First-principles data

According to TASK on r2SCAN+rVV10 geometries, 2H-stacked MoTe2 (P63/mmc) in which antimony substitutes for 1% of the tellurium atoms (impurity density 2.6×10²⁰ cm⁻³) (bulk layered crystal, periodic array of neutral dopants, at the undoped r2SCAN+rVV10 lattice, no spin-orbit coupling) (remark: not checked against measurements; the sampled k-points may miss some valleys) has a depth of the Fermi level below the VBM of 0.068 eV and a CBM position above EF of 1.127 eV.

At the TASK on r2SCAN geometries level, Be-doped AlP (F-43m, 6.25% of Al sites substituted, 1.5×10²¹ cm⁻³) (periodic array of neutral dopants, at the undoped r2SCAN lattice, no spin-orbit coupling) (remark: not checked against measurements) shows an E_VBM − EF of the pure host at equal hole concentration with a homogeneous compensating background charge of 0.211 eV.

At the TASK on r2SCAN geometries level, the P-4m2 phase of InAlP2 in which beryllium substitutes for 12.5% of the aluminum atoms (1.4×10²¹ dopants per cm³) (ordered alloy, periodic array of neutral dopants, at the undoped r2SCAN lattice, no spin-orbit coupling) (remark: not checked against measurements) shows a depth of the Fermi level below the VBM of 0.301 eV and a CBM position above EF of 2.866 eV.

According to TASK on r2SCAN geometries, GaAlAs2 (P-4m2) doped with magnesium to 3.4×10²⁰ cm⁻³ (3.12% of the aluminum sites) (ordered alloy, periodic array of neutral dopants, at the undoped r2SCAN lattice, no spin-orbit coupling) (remark: not checked against measurements) has an E_VBM − EF of the pure host at equal hole concentration with a homogeneous compensating background charge of 0.126 eV.

At the TASK on r2SCAN geometries level, GaAlAs2 (P-4m2) doped with carbon to 6.8×10²⁰ cm⁻³ (3.12% of the arsenic sites) (ordered alloy, periodic array of neutral dopants, at the undoped r2SCAN lattice, no spin-orbit coupling) (remark: not checked against measurements) shows an E_VBM − EF of the pure host at equal hole concentration with a homogeneous compensating background charge of 0.192 eV.

At the LAK on r2SCAN geometries level, bulk AlP (F-43m) in which 3.12% of the aluminum sites are occupied by beryllium (impurity density 7.6×10²⁰ cm⁻³) (periodic array of neutral dopants, at the undoped r2SCAN lattice, no spin-orbit coupling) (remark: not checked against measurements) shows a depth of the Fermi level below the VBM of 0.125 eV and a CBM position above EF of 2.502 eV.

At the HSE06 on r2SCAN geometries level, Be-doped BP (F-43m, 3.12% of B sites substituted, 1.3×10²¹ cm⁻³) (periodic array of neutral dopants, at the undoped r2SCAN lattice, no spin-orbit coupling) (remark: not checked against measurements) shows a depth of the Fermi level below the VBM of 0.347 eV and a CBM position above EF of 2.199 eV.

According to LAK on r2SCAN+rVV10 geometries, 2H-WS2 (P63/mmc) with N on 1% of the S sites (3.7×10²⁰ cm⁻³) (bulk layered crystal, periodic array of neutral dopants, at the undoped r2SCAN+rVV10 lattice, no spin-orbit coupling) (remark: not checked against measurements) has an E_VBM − EF of the pure host at equal hole concentration with a homogeneous compensating background charge of 0.277 eV.

At the LAK on r2SCAN geometries level, BP (F-43m) with Ge on 1.56% of the P sites (6.7×10²⁰ cm⁻³) (periodic array of neutral dopants, at the undoped r2SCAN lattice, no spin-orbit coupling) (remark: not checked against measurements) shows an E_VBM − EF of the pure host at equal hole concentration with a homogeneous compensating background charge of 0.231 eV.

At the HSE06 on r2SCAN geometries level, bulk GaAs (F-43m) in which 3.12% of the gallium sites are occupied by calcium (impurity density 6.9×10²⁰ cm⁻³) (periodic array of neutral dopants, at the undoped r2SCAN lattice, no spin-orbit coupling) (remark: not checked against measurements) shows an E_VBM − EF of the pure host at equal hole concentration with a homogeneous compensating background charge of 0.232 eV.

According to HSE06 on r2SCAN geometries, bulk CdTe (F-43m) in which 6.25% of the tellurium sites are occupied by phosphorus (impurity density 9.0×10²⁰ cm⁻³) (periodic array of neutral dopants, at the undoped r2SCAN+rVV10 lattice, no spin-orbit coupling) (remark: not checked against measurements) has a depth of the Fermi level below the VBM of 0.196 eV and a CBM position above EF of 1.660 eV.

According to TASK on r2SCAN geometries, As-doped ZnSe (F-43m, 6.25% of Se sites substituted, 1.4×10²¹ cm⁻³) (periodic array of neutral dopants, at the undoped r2SCAN lattice, no spin-orbit coupling) (remark: not checked against measurements) has a Fermi level depth below the valence band maximum (undoped host, rigid-band approximation, same hole concentration) of 0.228 eV and a N(EF) of the undoped host with rigid bands at the same hole concentration of 9.3e+21 per eV per cm³.

According to LAK on r2SCAN geometries, bulk InP (F-43m) in which 1.56% of the indium sites are occupied by calcium (impurity density 3.1×10²⁰ cm⁻³) (periodic array of neutral dopants, at the undoped r2SCAN+rVV10 lattice, no spin-orbit coupling) (remark: not checked against measurements) has a Fermi level depth below the valence band maximum (undoped host, rigid-band approximation, same hole concentration) of 0.106 eV and a N(EF) of the undoped host with rigid bands at the same hole concentration of 4.4e+21 per eV per cm³.

According to TASK on r2SCAN geometries, AlP (F-43m) with Be on 1.56% of the Al sites (3.8×10²⁰ cm⁻³) (periodic array of neutral dopants, at the undoped r2SCAN lattice, no spin-orbit coupling) (remark: not checked against measurements) has a Fermi level depth below the valence band maximum (undoped host, rigid-band approximation, same hole concentration) of 0.082 eV and a N(EF) of the undoped host with rigid bands at the same hole concentration of 6.8e+21 per eV per cm³.

At the TASK on r2SCAN geometries level, GaSb (F-43m) with Ge on 3.12% of the Sb sites (5.5×10²⁰ cm⁻³) (periodic array of neutral dopants, at the undoped r2SCAN+rVV10 lattice, no spin-orbit coupling) (remark: not checked against measurements) shows a depth of the Fermi level below the VBM of 0.268 eV and a CBM position above EF of 1.130 eV.

According to LAK on r2SCAN geometries, B-doped diamond (Fd-3m) with [B] = 1.4×10²¹ cm⁻³ (0.781 at.% on C sites) (periodic array of neutral dopants, at the undoped r2SCAN lattice, no spin-orbit coupling) (remark: not checked against measurements) has a depth of the Fermi level below the VBM of 0.327 eV and a CBM position above EF of 4.965 eV.